ωB97M-V/SMD//B3LYP-D4 run on second intermediate species in Si–N bond rupture through attack of OH⁻ on Si(NHSiH3)2(NH2)-NHSiH3 (a molecular model of silicon nitride) in aqueous medium, 3 further explicit waters, etchant at 1 mol/L, associative path; at this point: adduct finished: Wiberg bond index of the Si–N bond to the leaving group = 0.34, IAO-derived charge of the silicon center = 1.71 e, q_IAO(leaving N) = -0.96 e, Wiberg bond index of the newly formed Si–O bond = 0.57
rev-vdW-DF2//r2SCAN+rVV10 run on atomic F adsorbed on a free monolayer of MoSe2, coverage 0.66 per nm² (remark: not checked against measurements) finished: adsorption energy, defined as E(adsorbate/surface) − E(surface) − E(free adsorbate) = -1.93 eV, adsorption energy relative to ½ F2 = -0.76 eV
PBE0-D3(BJ) on r2SCAN+rVV10 geometries run on a-Na2Si2O5, reaction Si-O + H2O → Si-OH + H-O of one molecule with one Si-O bond, at a representative 1.63 Å Si–O bond, with the attacked Si coordinated by 4 O, and the leaving O by 2 Si and 1 Na at 117° and 122° to that bond (remark: the same calculation in r2SCAN+rVV10 missed its lab check on reaction energies; a learned potential made the glass; other bonds change too; the search is unsure in glasses with a metal) finished: ΔEr with respect to the isolated gas molecule and the empty glass host (exothermic if < 0) = -0.01 eV
transition-state theory on r2SCAN+rVV10 run on bare TiN(100), reaction WF6 → WF5* + F* at a full inhibitor layer of aniline (bound by aniline → C6H6N* + ½ H2; 4.5 per nm²), 1.78 nm² cell, gas at 10 Pa (remark: not checked against measurements; from a constrained structure, not a true saddle; other bonds change too; the top may be a constrained point on the way into the layer; with estimated vibrations) finished: log10(k_rev/s⁻¹) at 400 °C = -7.5
r2SCAN+rVV10 run on NH2/NH-terminated amorphous Si3N4 (4.3 NH2/nm², 4.3 NH/nm²), MoCl5 adsorbed on a full inhibitor layer of hexafluoroacetylacetone (enol) (bound by Hhfac + NH2* → C5HO2F6* + NH3; 1.7 per nm²), less one molecule per cell,, surface cell area 1.16 nm² (remark: not checked against measurements; one patch of a glass that a learned potential made; the slab has a lower form) finished: molecular adsorption energy, E(surface + molecule) − E(surface) − E(molecule) = -1.26 eV
PBEsol on HSE06 geometries run on diamond cubic Si (Fd-3m), N on Si's site next to Pt on Si's site, charge 0, spin 1/2, about C1 symmetry, nucleus: Si with 4 Si at 2.35 to 2.38 Å, 3.81 Å from the atom with the most spin (remark: this charge is never the stable one) finished: net unpaired spin inside the atomic Voronoi polyhedron = 0.036 electrons
DFT (r2SCAN) run on amorphous InGaZnO4, O atom (bonded to 3 In; 3.21 Å from the defect) at interstitial H (charge -1; as H on metal; nearest metals Zn at 1.6 Å, Ga at 1.8 Å, Ga at 2.7 Å, In at 3.1 Å and Ga at 3.3 Å) (remark: not checked against measurements; a learned potential made the glass; usually not the lowest form at this charge; without the cell's charged background, about 0.2 eV higher per unit of positive charge; with the core hole its sign may differ) finished: O 1s binding energy shift without final-state effects, relative to the O average in the defect-free film = -0.11 eV, initial-state chemical shift of the O 1s XPS binding energy from the same atom's defect-free value = -0.07 eV
r2SCAN+rVV10 run on rutile TiO2 with 2 Dy for Ti and 1 O vacancy in 8 formula units, lowest arrangement found, stress-free, space group Imm2, the ideal rutile cell's axes a ≤ b (remark: not checked against measurements) finished: unit cell parameter a = 4.746 Å, cell parameter along the b axis = 4.746 Å, cell parameter along the c axis = 3.142 Å, volume per formula unit = 35.18 Å³, max(abs(α − 90°), abs(β − 90°), abs(γ − 90°)) = 6.1 °
optB88-vdW//rev-vdW-DF2 run on reaction Rh(cod)(Cp)* → Rh(cyclo[CCHCHCHCH])(cod)* + H* on Rh(111) precovered with 5.1 O per nm², 1.57 nm² cell, cod: 1,5-cyclooctadiene (remark: the same calculation in rev-vdW-DF2 missed its lab check on clean surfaces' barriers; the barrier may be too high, as the path starts above the reactants' lowest state; any barrier to entering the layer is left out) finished: TS energy vs. gas-phase reactant = -0.95 eV
PBEsol on r2SCAN+rVV10 geometries run on isolated slab with 8 metal-atom layers built from bulk P42/nmc ZrO2 in the (112) orientation, Miller indices referred to a 3.6 × 3.6 × 5.2 Å cell, under +1.5% biaxial strain, clean surfaces (remark: not checked against measurements) finished: E_bulk(parent crystal, same strain) − E_bulk(monoclinic P21/c, unstrained) = 95.8 meV per cation
rev-vdW-DF2 run on scission of surface-bound CHC(C)C into surface-bound CCC and CH on Ru(10-15) (remark: this method missed its lab check) finished: activation barrier relative to the adsorbed reactant = 0.62 eV
DFT (r2SCAN) run on amorphous indium gallium zinc oxide with an atomic ratio of In:Ga:Zn = 1:2:1, Zn atom (neighbours O at 1.96, 2.00 and 2.00 Å; H at 1.64 Å; nearest metal Zn at 2.89 Å; 1.64 Å from the defect) at an O vacancy holding two H (charge 0; as two H on metals; the missing O was bonded to 1 Ga and 3 Zn; nearest metals Zn at 1.7 Å, Zn at 1.9 Å, Zn at 1.9 Å, Ga at 2.4 Å and In at 3.5 Å) (remark: not checked against measurements; a learned potential made the glass; includes a lasting rearrangement of the glass; with the core hole its sign may differ) finished: Zn 1s binding energy shift without final-state effects, relative to the Zn average in the defect-free film = 0.89 eV, initial-state chemical shift of the Zn 1s XPS binding energy from the same atom's defect-free value = 1.13 eV
r2SCAN-D4/SMD//B3LYP-D4 run on Si–O bond scission in aqueous Si(OSiH3)F2-OSiH3, a molecular model of SiO2, by H2O with the aid of HF, with 3 extra explicit solvent waters and 1 molar etchant, a second alternative (associative) to the lowest-lying pathway found (remark: this method missed its lab check) finished: Gibbs free energy of activation ΔG‡ at 25 °C for the greatest climb from the reactants or any previously reached minimum = 55.5 kJ/mol
RPBE//rev-vdW-DF2 run on decomposition N(CH3)2* → CH3NCH2* + H* over Si-terminated IrSi(011), indexed with b < a < c finished: activation barrier relative to the adsorbed reactant = 0.82 eV
TASK run on a Ge vacancy near the interface of pseudomorphic Si0.75Ge0.25 on Si(001), 2.1 Å into the Si0.75Ge0.25 from interface 1, at a site bonded to 4 Si (remark: one site in one model; a nearby site is lower; a lower state of another sort isn't counted; the same calculation in HSE06 missed its lab check) finished: defect effective U parameter centered on charge state +1 = 0.04 eV, defect effective U parameter centered on charge state 0 = 0.63 eV, defect effective U parameter centered on charge state -1 = 0.05 eV
PBE0-D3(BJ)//ωB97X-D3(BJ) run on the gas-phase dissociation CoClBr → CoCl + Br (remark: not checked against measurements) finished: bond strength (BDE, 0 K) = 3.70 eV
scalar-relativistic LDA run on Li–Ta pair (neutral atoms, isolated), lowest state found, head-on (180° c.m. scattering), c.m. energies (remark: not checked against measurements) finished: apsis of the collision at 300 eV = 0.529 Å, apsis of the collision at 1000 eV = 0.3467 Å, apsis of the collision at 3000 eV = 0.2182 Å
HSE06-D3//r2SCAN+rVV10 run on ZnEt2 adsorbed on bare AlN(10-10), intact molecule, surface coverage 0.59 nm^-2 (remark: not checked against measurements; at best metastable, as a reacted form is lower in r2SCAN+rVV10) finished: adsorption energy, defined as E(adsorbate/surface) − E(surface) − E(free adsorbate) = -2.56 eV
r2SCAN with HSE06 band edges run on α-Ge, substitutional H (remark: an unsure finite-size correction; spin-orbit coupling matters here, and is left out; a less sure level; a charge may not be stable; this method missed its lab check) finished: double acceptor level (2−/−) above Ev = 0.43 eV, double acceptor level (2−/−) below Ec = 0.33 eV
r2SCAN on HSE06 geometries run on wurtzite GaN, Ga-site Li, charge -1, spin 1/2, about C3v symmetry, nucleus: Ga with 4 N at 1.93 to 1.96 Å, 1.94 Å from the atom with the most spin, mean of 3 alike finished: ⁶⁹Ga quadrupole coupling constant = 14.7 MHz, net unpaired spin inside the atomic Voronoi polyhedron = -0.007 electrons
DFT (r2SCAN) run on TaP (I4_1md), free-standing [110] NW (diameter 0.92 nm), 20-atom Ta10P10 repeat unit, axial transport at 300 K, atomic-sphere projection finished: proportion of the total ballistic conductance G_bal on atoms with reduced coordination = 76.0 %
hybrid DFT (HSE06) run on Si-doped m-ZrO2 (P21/c), 6.25 cat% Si, zero pressure, one Zr30Si2O64 SQS (remark: not checked against measurements) finished: shortest pseudocubic lattice parameter = 5.135 Å, middle pseudocubic lattice parameter = 5.179 Å, longest pseudocubic lattice parameter = 5.361 Å
r2SCAN with semicore states run on amorphous In-Ga-Zn oxide (In:Ga:Zn = 1:3:2), defect-free (remark: such values missed their lab check, which had only other elements; a learned potential made the glass) finished: mean absolute ¹¹⁵In quadrupolar coupling constant C_Q averaged over 6 quenched samples = 226 MHz, average magnitude of the ¹¹⁵In quadrupole coupling constant C_Q, lowest of 6 melt-quenched structures = 194 MHz, mean absolute ¹¹⁵In quadrupolar coupling constant C_Q (maximum of 6 quenched samples) = 275 MHz, scatter (1σ) of the mean size of the quadrupole coupling C_Q of ¹¹⁵In (over 6 quenched samples) = 28 MHz
r2SCAN with HSE06 band edges run on CaF2 (Fm-3m), Ge on Ca's site (remark: a charge may not be stable; such peaks were too low in GaN) finished: vertical emission energy for radiative hole capture by the -1 state = 5.45 eV
RPBE on r2SCAN geometries run on WN (Pm-3m), Ni on W's site (remark: not checked against measurements) finished: Ni impurity formation energy, referenced to bulk Ni and bulk W = 2.31 eV
PBE0-D3(BJ)/SMD//B3LYP-D4 run on aqueous H2O2/H3O⁺ oxidation of the Ga-P bond in the GaP model cluster Ga(OH)2(H2O)-PH2, extra explicit H2O: 3, etchant: 1 M and preassociated, oxidation: multistep (remark: this method missed its lab check; the change with temperature is unreliable; the metal has fewer neighbors than in many solids, so may react far more easily than its film; the metal may hold too few waters; ωB97M-V's barriers on metals are below measured ones) finished: log₁₀(k_TST/s⁻¹) per bond (80 °C, [preassociated etchant] = 1 M) = -0.2
r2SCAN+rVV10 run on P on Sb's site in free-standing monolayer antimonene (buckled honeycomb) finished: thermodynamically stable charge state with the Fermi level at mid-gap = 0.00 e
PBE0-D3(BJ)//ωB97X-D3(BJ) run on gaseous GeMe3, name: trimethylgermanium (remark: not checked against measurements) finished: ionisation energy (vertical) = 7.27 eV, adiabatic ionization energy = 6.27 eV, vertical electron affinity = 0.43 eV, EA_adiab = 1.10 eV, vertical detachment energy of the anion = 1.63 eV
scalar-relativistic MP2 run on Cr–Rh pair (neutral atoms, isolated), zero of energy at infinitely separated atoms, lowest electronic state obtained (remark: not checked against measurements) finished: energy relative to the separated atoms at R = 0.3 Å = 7152.6 eV, energy relative to the separated atoms at R = 0.35 Å = 4790.2 eV, energy relative to the separated atoms at R = 0.4 Å = 3342.0 eV, energy relative to the separated atoms at R = 0.45 Å = 2396.0 eV, energy relative to the separated atoms at R = 0.5 Å = 1760.9 eV, energy relative to the separated atoms at R = 0.6 Å = 986.1 eV
PBE0-D3(BJ) run on gaseous Ru(Me-amd)2, Me-amd: N,N'-dimethylacetamidinato finished: r(Ru-N) between the central atom and the ligand = 2.051 Å, q(Ru) of the central atom, IAO = 0.67 e, q_Bader(Ru), central atom = 0.97 e
ωB97X-D3(BJ) run on Al(CH3)2Cl···SiF2 reactant complex on the gas-phase insertion pathway to Al(SiF2CH3)(CH3)Cl, singlet spin state finished: length of the Al–C bond that is cleaved in the reaction = 1.94 Å, Mayer bond index of the Al-C bond that the reaction cleaves = 1.11, Al–Si distance (bond formed in the reaction) = 3.05 Å, Mayer bond index of the Al-Si bond that the reaction creates = 0.05, Si–C distance (bond formed in the reaction) = 4.15 Å, Mayer bond index of the Si-C bond that the reaction creates = 0.00
ωB97M-V//ωB97X-D3(BJ) run on gas-phase dissociation WO2Me2⁻ → W(O)Me2 + O⁻ (remark: not checked against measurements; a ground state's spin is unsure) finished: E_diss at 0 K = 7.38 eV